Computed values

[PBE0-D3(BJ)] gas-phase reaction InI2 → InI + I: In-I bond length to the leaving ligand in the reactant = 2.712 Å, summed Wiberg-Mayer bond order to the departing ligand = 1.08, compliance-based force constant of the bond that breaks = 114 N/m, Bader charge of the leaving ligand in the reactant = -0.41 e, De (frozen fragment geometries) = 136 kJ mol⁻¹